First-principles data

Task: estimate the HSE result for a defect pair of a substitutional Sn dopant and a substitutional Si dopant in diamond (C) (remark: Si_C–Sn_C(-2) may not be converged).
Answer: metastable (-1/-2) defect level above the top of the valence band 4.27 eV and metastable (-1/-2) defect level below the bottom of the conduction band 1.03 eV

Task: estimate the r²SCAN with HSE06 band edges result for Hf replacing Dy in rhombohedral DyOF.
Answer: non-4f unpaired-electron count for net charge +1 0.00, non-4f unpaired-electron count for net charge 0 1 and non-4f unpaired-electron count for net charge -1 0.00

Task: estimate the r²SCAN result for the Gd2Re3B6(001) surface [C2/c] (terminated by a half-occupied layer of Re over Gd).
Answer: γ_surf 2.65 J m-2

Q: What does r²SCAN give for a random alloy of Co2Fe0.75Zr0.25Al [Fm-3m]?
A: The ΔEf is -0.38 eV atom⁻¹.